Calculations on a Si atom (in C3H10NSi; bonded to N and 3 C) of reacted SiMe3(NHSiMe3) (split into C3H10NSi (on Hf) and C3H9Si (on O)) on bare monoclinic HfO2(001) (coverage 0.95 per nm²) with r²SCAN+rVV10 (remark: the surface is metastable, as it has a lower form; other products may be lower) yield a bonded Si–N distance of 1.78 Å, a length of the shortest silicon–carbon bond of 1.86 Å, a d_max(Si–C) of 1.88 Å and a height along the surface normal, measured from the adsorbate-free slab's topmost heavy atom of 2.1 Å. With r²SCAN+rVV10, we obtain for a Si atom (in C6H12NSi2; bonded to N and 3 C; one of 2 alike) of reacted SiMe3(NHSiMe3) (split into C6H12NSi2 (on Ti) and 7 × H (on Ti)) on bare Ti(0001) slab (areal coverage of 0.84 per square nanometer) (remark: other products may be lower) a bonded Si–N distance of 1.78 Å, a length of the shortest silicon–carbon bond of 1.83 Å, a d_max(Si–C) of 1.88 Å and a height along the surface normal, measured from the adsorbate-free slab's topmost heavy atom of 2.7 Å.